DFT-PBE run on HfGeSiO6 [P2, No. 3] finished: density = 3.770 g/cm³, mean distance to the nearest neighbour = 1.705 Å, lattice constant a = 5.359 Å, lattice constant b = 6.138 Å, lattice constant c = 5.652 Å, β of the conventional cell = 117.3 °